First-principles data

When Ti3CN2 in Immm, No. 71 is calculated with DFT-PBEsol, the atomic volume is 9.5 Å³/atom.
We ran r²SCAN+rVV10 on In3Ga2AsSb4 in R3m and found that its atomic volume is 30.9 Å³/atom.